compound  symmetry  system  method  remark  lowest energy barrier for long-range migration of interstitial Cu [eV]
BaBeGeO4  P21/c, No. 14  -  r2SCAN (on a learned potential's structures, which DFT didn't relax again where its forces were small, with any size correction from that potential's own relaxations)  -  0.47
Tb2Ni2O7  Fd-3m  ion: Cu, by: interstitial, directions: 1  r2SCAN (on a learned potential's structures, which DFT didn't relax again where its forces were small, with any size correction from that potential's own relaxations)  -  2.75
hafnon (HfSiO4)  -  ion: Cu, by: interstitial, directions: 1  r2SCAN (on a learned potential's structures, which DFT didn't relax again where its forces were small, with any size correction from that potential's own relaxations)  -  0.01
6H-SiC  P63mc  -  r2SCAN (on a learned potential's structures, which DFT didn't relax again where its forces were small, with any size correction from that potential's own relaxations)  -  1.67
calcium hafnium oxide CaHf2O5  Cmcm, No. 63  ion: Cu, by: interstitial, directions: 1  r2SCAN (on a learned potential's structures, which DFT didn't relax again where its forces were small, with any size correction from that potential's own relaxations)  -  1.12
yttrium chromium oxide Y7Cr8O24  Cm, No. 8  ion: Cu, by: interstitial, directions: 1  r2SCAN (on a learned potential's structures, which DFT didn't relax again where its forces were small, with any size correction from that potential's own relaxations)  here with no correction for the supercell's size  6.40
strontium lead oxide SrPbO3  R-3, No. 148  ion: Cu, by: interstitial, directions: 1  r2SCAN (on a learned potential's structures, which DFT didn't relax again where its forces were small, with any size correction from that potential's own relaxations)  -  1.11
Ba6Ti3Te2O18  Imm2  ion: Cu, by: interstitial, directions: 1  r2SCAN (on a learned potential's structures, which DFT didn't relax again where its forces were small, with any size correction from that potential's own relaxations)  -  3.55
manganese vanadium oxide Mn3V2O8  P4332, No. 212  ion: Cu, by: interstitial, directions: 1  r2SCAN+U (on a learned potential's structures, which DFT didn't relax again where its forces were small, with any size correction from that potential's own relaxations)  -  1.76
tetragonal garnet CaGeO3  -  ion: Cu, by: interstitial, directions: 1  r2SCAN (on a learned potential's structures, which DFT didn't relax again where its forces were small, with any size correction from that potential's own relaxations)  -  0.78
yttrium molybdenum oxide Y2Mo3O12  C2/c, No. 15  ion: Cu, by: interstitial, directions: 1  r2SCAN (on a learned potential's structures, which DFT didn't relax again where its forces were small, with any size correction from that potential's own relaxations)  -  2.57
orthorhombic YFeO3  -  ion: Cu, by: interstitial, directions: 1  r2SCAN+U (on a learned potential's structures, which DFT didn't relax again where its forces were small, with any size correction from that potential's own relaxations)  -  0.67
trirutile-type MgTa2O6  -  ion: Cu, by: interstitial, directions: 1  r2SCAN (on a learned potential's structures, which DFT didn't relax again where its forces were small, with any size correction from that potential's own relaxations)  -  0.48
Zn4B6O13  I-43m, No. 217  ion: Cu, by: interstitial, directions: 1  r2SCAN (on a learned potential's structures, which DFT didn't relax again where its forces were small, with any size correction from that potential's own relaxations)  -  1.70
strontium calcium cadmium oxide SrCa3CdO5  Cm, No. 8  -  r2SCAN (on a learned potential's structures, which DFT didn't relax again where its forces were small, with any size correction from that potential's own relaxations)  here with no correction for the supercell's size  0.63
thorium neptunium oxide Th3NpO8  I-43m, No. 217  ion: Cu, by: interstitial, directions: 1  r2SCAN (on a learned potential's structures, which DFT didn't relax again where its forces were small, with any size correction from that potential's own relaxations)  -  2.69
gallium aluminum oxide Ga3AlO6  Cm, No. 8  -  r2SCAN (on a learned potential's structures, which DFT didn't relax again where its forces were small, with any size correction from that potential's own relaxations)  -  0.2
barium beryllium oxide BaBe3O4  P-62c, No. 190  ion: Cu, by: interstitial, directions: 1  r2SCAN (on a learned potential's structures, which DFT didn't relax again where its forces were small, with any size correction from that potential's own relaxations)  -  1.46
magnesium tin oxide MgSnO3  R3c, No. 161  ion: Cu, by: interstitial, directions: 1  r2SCAN (on a learned potential's structures, which DFT didn't relax again where its forces were small, with any size correction from that potential's own relaxations)  -  0.88
Y2In4O9  P63cm  ion: Cu, by: interstitial, directions: 1  r2SCAN (on a learned potential's structures, which DFT didn't relax again where its forces were small, with any size correction from that potential's own relaxations)  -  0.91
fresnoite-type K2V3O8  -  ion: Cu, by: interstitial, directions: 1  r2SCAN+U (on a learned potential's structures, which DFT didn't relax again where its forces were small, with any size correction from that potential's own relaxations)  -  0.86
LuTi2O5F  Pnma  ion: Cu, by: interstitial, directions: 1  r2SCAN (on a learned potential's structures, which DFT didn't relax again where its forces were small, with any size correction from that potential's own relaxations)  -  1.95
BeB2O4  P1  ion: Cu, by: interstitial, directions: 1  r2SCAN (on a learned potential's structures, which DFT didn't relax again where its forces were small, with any size correction from that potential's own relaxations)  here with no correction for the supercell's size  4.51
Ca2GeO4  Pnma  -  r2SCAN (on a learned potential's structures, which DFT didn't relax again where its forces were small, with any size correction from that potential's own relaxations)  -  0.39